First-principles data

Calculations on an O atom (of a hydroxyl; neighbours Ga at 1.89 Å (which has 4 O), Zn at 2.02 Å (4 O); H at 0.973 Å; 0.97 Å from the defect) at interstitial H (charge +1; as a hydroxyl; nearest metals Ga at 2.4 Å, Zn at 2.5 Å, Ga at 2.7 Å, Ga at 3.4 Å and Zn at 3.5 Å) in amorphous InGaZnO4 of low density (5.24 g/cm³) with r2SCAN (remark: not checked against measurements; a learned potential made the glass; without the cell's charged background, about 0.2 eV higher per unit of positive charge; with the core hole its sign may differ) yield an O 1s binding energy shift without final-state effects, relative to the O average in the defect-free film of 0.44 eV and an initial-state O 1s core-level binding energy shift relative to the same atom in the defect-free structure of 0.73 eV.